## Co3Zr (space group Cmcm)
DFT (r2SCAN) results
mean surface energy of the equilibrium morphology: 2.11 J/m2
relative area of the most exposed facet family in the Wulff construction: 29 %
flatness of the equilibrium crystal habit: 1.08
elongation of the equilibrium crystal habit: 1.04
sphericity of the Wulff shape: 0.96
5 nm particle formation energy: 0.128 eV/atom

## Al2InAgAs2S2 (space group P-4m2)
r²SCAN+rVV10 results
net magnetization: 0.00 μB per atom